{"compound": "an isolated pair of neutral Se and Ba atoms", "system": "lowest electronic state found, spin-unrestricted", "method": "scalar-relativistic r2SCAN", "remark": "spin-contaminated, so the true ground state's may differ", "N_α − N_β at R = 1.6 Å": 0.00}
{"compound": "an isolated pair of neutral Ti and Se atoms", "system": "lowest electronic state found, spin-unrestricted", "method": "scalar-relativistic Hartree-Fock", "remark": "unlike r2SCAN's", "N_α − N_β at R = 0.9 Å": 2, "N_α − N_β at R = 1 Å": 4}
{"compound": "isolated neutral Mg–Ru atom pair", "system": "lowest-energy spin-unrestricted solution found", "method": "scalar-relativistic Hartree-Fock", "remark": "unlike r2SCAN's", "N_α − N_β at R = 0.35 Å": 2, "N_α − N_β at R = 0.4 Å": 2, "N_α − N_β at R = 1.3 Å": 2, "N_α − N_β at R = 1.8 Å": 4, "N_α − N_β at R = 2 Å": 4, "N_α − N_β at R = 2.2 Å": 4}
{"compound": "isolated neutral O–S atom pair", "system": "lowest-energy spin-unrestricted solution found", "method": "scalar-relativistic LDA", "remark": "unlike r2SCAN's", "N_α − N_β at R = 0.1 Å": 0.00}
{"compound": "isolated neutral N–Y atom pair", "system": "lowest-energy spin-unrestricted solution found", "method": "scalar-relativistic r2SCAN", "N_α − N_β at R = 0.15 Å": 2, "N_α − N_β at R = 0.2 Å": 2, "N_α − N_β at R = 0.25 Å": 4, "N_α − N_β at R = 0.3 Å": 2, "N_α − N_β at R = 0.35 Å": 2, "N_α − N_β at R = 0.4 Å": 2}
{"compound": "an isolated pair of neutral He and Be atoms", "system": "lowest electronic state found, spin-unrestricted", "method": "scalar-relativistic MP2", "remark": "unlike r2SCAN's", "N_α − N_β at R = 0.125 Å": 0.00, "N_α − N_β at R = 0.6 Å": 0.00, "N_α − N_β at R = 0.7 Å": 0.00, "N_α − N_β at R = 0.8 Å": 0.00, "N_α − N_β at R = 0.9 Å": 0.00}
{"compound": "isolated neutral F–Ti atom pair", "system": "lowest-energy spin-unrestricted solution found", "method": "scalar-relativistic r2SCAN", "N_α − N_β at R = 1.5 Å": 3}
{"compound": "isolated neutral H–K atom pair", "system": "lowest-energy spin-unrestricted solution found", "method": "scalar-relativistic r2SCAN", "remark": "spin-contaminated, so the true ground state's may differ", "N_α − N_β at R = 0.6 Å": 0.00, "N_α − N_β at R = 0.9 Å": 0.00}
{"compound": "free V⁰ atom", "system": "lowest-energy state found with spin polarization allowed", "method": "scalar-relativistic CCSD(T)", "net number of unpaired spins": 3}
{"compound": "an isolated pair of neutral Li and Cs atoms", "system": "lowest electronic state found, spin-unrestricted", "method": "scalar-relativistic r2SCAN", "N_α − N_β at R = 0.8 Å": 2, "N_α − N_β at R = 0.9 Å": 2, "N_α − N_β at R = 1 Å": 2, "N_α − N_β at R = 1.1 Å": 2, "N_α − N_β at R = 1.2 Å": 2, "N_α − N_β at R = 1.3 Å": 2}
{"compound": "an isolated pair of neutral Rb and Pd atoms", "system": "lowest electronic state found, spin-unrestricted", "method": "scalar-relativistic MP2", "remark": "unlike r2SCAN's", "N_α − N_β at R = 0.45 Å": 1}
{"compound": "isolated neutral He–Fe atom pair", "system": "lowest-energy spin-unrestricted solution found", "method": "scalar-relativistic r2SCAN", "N_α − N_β at R = 0.25 Å": 2, "N_α − N_β at R = 0.3 Å": 2, "N_α − N_β at R = 0.35 Å": 2, "N_α − N_β at R = 0.4 Å": 2, "N_α − N_β at R = 0.45 Å": 2, "N_α − N_β at R = 0.5 Å": 2}
{"compound": "an isolated pair of neutral Sc and I atoms", "system": "lowest electronic state found, spin-unrestricted", "method": "scalar-relativistic r2SCAN", "N_α − N_β at R = 1.5 Å": 2, "N_α − N_β at R = 1.6 Å": 2, "N_α − N_β at R = 1.8 Å": 0.00, "N_α − N_β at R = 2 Å": 0.00, "N_α − N_β at R = 2.2 Å": 2, "N_α − N_β at R = 2.4 Å": 2}
{"compound": "isolated neutral Be–La atom pair", "system": "lowest-energy spin-unrestricted solution found", "method": "scalar-relativistic r2SCAN", "remark": "spin-contaminated, so the true ground state's may differ", "N_α − N_β at R = 0.5 Å": 1, "N_α − N_β at R = 1.8 Å": 1, "N_α − N_β at R = 2 Å": 3, "N_α − N_β at R = 2.2 Å": 3}
{"compound": "isolated neutral Ru–Cd atom pair", "system": "lowest-energy spin-unrestricted solution found", "method": "scalar-relativistic r2SCAN", "N_α − N_β at R = 0.8 Å": 2, "N_α − N_β at R = 0.9 Å": 2, "N_α − N_β at R = 1 Å": 2, "N_α − N_β at R = 1.1 Å": 2, "N_α − N_β at R = 1.3 Å": 0.00, "N_α − N_β at R = 1.4 Å": 0.00}
{"compound": "an isolated pair of neutral P and Hf atoms", "system": "lowest electronic state found, spin-unrestricted", "method": "scalar-relativistic r2SCAN", "N_α − N_β at R = 0.25 Å": 1, "N_α − N_β at R = 0.3 Å": 1, "N_α − N_β at R = 0.35 Å": 1, "N_α − N_β at R = 0.4 Å": 1, "N_α − N_β at R = 0.45 Å": 1, "N_α − N_β at R = 0.5 Å": 1}